β-ZrF4(-111), reaction Zr* + 4 F* + Hhfac(g) → Zr vacancy + ZrF3(hfac)(g) + HF(g) at a top Zr atom (originally bonded to 6 F), 1.80 nm² cell by r²SCAN+rVV10 (remark: this method missed its lab check on which materials etch) → total reaction energy per atom removed 2.66 eV
gaseous BMe2(StBu), name: (tert-butanethiolato)dimethylborane by ωB97X-D3(BJ) → zero point energy (ZPE) 5.525 eV